First-principles data

Task: estimate the TASK on r²SCAN geometries result for Zn2SnO4 (P4122), with 12.5% of Sn replaced by Sb (1.5 × 10^21 cm^-3) (periodic array of neutral dopants, at the undoped r2SCAN lattice, no spin-orbit coupling) (remark: the same calculation in HSE06 missed its lab check).
Answer: optical effective mass of electrons m*_opt 0.482 mₑ and Drude plasma frequency 2.10 eV

Task: estimate the TASK on r²SCAN geometries result for CdTe (F-43m) with Br on 3.12% of the Te sites (4.5×10²⁰ cm⁻³) (periodic array of neutral dopants, at the undoped r2SCAN+rVV10 lattice, no spin-orbit coupling) (remark: the same calculation in HSE06 missed its lab check; the sampled k-points may miss some valleys).
Answer: optical effective mass of electrons m*_opt 0.402 mₑ and Drude plasma frequency 1.24 eV